DFT results

Mo2GeSi3 in P4mm, tetragonal by DFT-PBEsol → resistivity times mean free path, ρλ (in the basal plane) 61.65 10⁻¹⁶ Ω m², resistivity times mean free path, ρλ (along c) 43.74 10⁻¹⁶ Ω m², Poisson's ratio (Hill average) 0.169, longitudinal speed of sound in a polycrystal 7.929 km/s, transverse speed of sound in a polycrystal 5.005 km/s, elastic Debye temperature 686.1 K
zinc-blende GaAs, at 2 GPa by DFT-PBEsol → lattice constant a 5.611 Å, density 5.440 g/cm³, mean distance to the nearest neighbour 2.429 Å, shortest distance from As to its first shell of neighbours 2.429 Å, longest distance from As to its first shell of neighbours 2.429 Å, change in volume -2.640 % [experiment: GaAs (F-43m): a = 5.653 Å (single crystal, n-type, net donors 1e16 cm-3); GaAs (zincblende, F-43m) at ambient pressure: density = 5.3 g/cm³ (300 K)]